Simulation summary

r2SCAN+rVV10 predicts that the band of the Si-H stretch of SiH3 bonded to Si (the higher in wavenumber of 2 such; one mode per cell) at the reacting site after the step Si2H6(g) → Si2H5* + H* (at the two atoms of one dimer (bare Si and bare C)) on silicon (001) (clean, 2x1 reconstruction) (2.4 nm² cell) (remark: not checked against measurements; the product may have lower forms) has an IR intensity per cell from the dynamic dipole normal to the surface of 0.8 km/mol. DFT (PBEsol) predicts that the band of the symmetric Mo-Si stretch of SiH bonded to three Mo (one mode per cell) at the reacting site before the step Cl* + SiH3* → SiH3Cl (earlier: SiH3Cl dissociates at its bond to Cl) on uncovered (110) face of molybdenum (1.1 nm² cell) (remark: not checked against measurements) has an IR intensity per cell from the dynamic dipole normal to the surface of 2.0 km/mol. r2SCAN+rVV10 predicts that the band of the O-H stretch of hydrogen-bonded OH bonded to Si (one mode per cell) at the reacting site before the step Hf-O-H* + SiMe3(NMe2) → Hf-O-SiMe3* + HNMe2 (earlier: HfCl4 binds at O-H and loses Cl as HCl, then H2O replaces the grafted group's Cl with OH, releasing HCl (three times)) on α-cristobalite SiO2(101) with 4.9 single silanols per nm² (1.6 nm² cell) (remark: not checked against measurements) has an IR intensity per cell from the dynamic dipole normal to the surface of 190 km/mol. DFT (PBEsol) predicts that the band of the rock of CH3 bonded to two Zn (mixed with the motion of the slab's own bonds; the lower in wavenumber of 2 such; one mode per cell) at the reacting site after the step AlMe2* → AlMe* + Me* (earlier: AlMe3 monomer dissociates at its bond to Me) on bare amorphous-InGaZnO4 surface (1.2 nm² cell) (remark: not checked against measurements; one small patch, and a learned potential made the glass; the product may have lower forms) has an IR intensity per cell from the dynamic dipole normal to the surface of 0.1 km/mol. r2SCAN+rVV10 predicts that the band of the symmetric N-H stretch of weakly hydrogen-bonded NH2 bonded to Si (one mode per cell) at the reacting site after the step N-H* + Ru(EtCp)(dmpd) → N-Ru(EtCp)* + Hdmpd (dmpd = 2,4-dimethylpentadienyl) on β-Si3N4(0001) (NH2: 6.0 nm⁻², NH: 6.0 nm⁻²) (1.5 nm² cell) (remark: not checked against measurements; the product may have lower forms) has an IR intensity per cell from the dynamic dipole normal to the surface of 20 km/mol. rev-vdW-DF2 predicts that the band of the bend of CH bonded to two C, Pt and Ru (the 7th highest in wavenumber of 8 such; 2 modes per cell) at the reacting site after the step Pt(MeCp)Me3 → C9H15Pt* + H* (Pt(MeCp)Me3 dissociates at a C-H bond of the ring's methyl) on uncovered (0001) face of ruthenium (1.0 nm² cell) (remark: not checked against measurements; the product may have lower forms) has an IR intensity per cell from the dynamic dipole normal to the surface of 2.0 km/mol. r2SCAN+rVV10 predicts that the band of the O-H stretch of weakly hydrogen-bonded OH bonded to two Al (the lower in wavenumber of 2 such; one mode per cell) at the reacting site after the step O-SiMe3* + Al2Me6 → O-Al2Me5* + SiMe4 (earlier: SiMe3(NMe2) binds at O-H and loses NMe2 as HNMe2) on (0001)-oriented α-Al2O3 with a hydroxylated surface (15.3 bridging OH sites/nm²) (1.4 nm² cell) (remark: not checked against measurements; the product may have lower forms) has an IR intensity per cell from the dynamic dipole normal to the surface of 96 km/mol. rev-vdW-DF2 gives the band of the O-H stretch of hydrogen-bonded OH bonded to three Ti (the lower in wavenumber of 2 such; one mode per cell) at the reacting site after the step O-H* + MoO2Cl2 → O-MoO2Cl* + HCl on TiN(111), with a full layer of O in the places of the next N, and H on one O in three (0.9 nm² cell) (remark: not checked against measurements; an idealized termination; the product may have lower forms) an IR intensity per cell from the dynamic dipole normal to the surface of 8.9 km/mol. rev-vdW-DF2 predicts that the band of the O-H stretch of hydrogen-bonded OH bonded to two Hf (one mode per cell) at the reacting site after the step O-H* + O-MoO2Cl* → (O)2MoO2* + HCl (earlier: MoO2Cl2 binds at O-H and loses Cl as HCl) on hydroxyl-covered monoclinic HfO2(001) with 7.6 bridged OH groups per nm² (1.1 nm² cell) (remark: not checked against measurements; the product may have lower forms) has an IR intensity per cell from the dynamic dipole normal to the surface of 3.8 km/mol.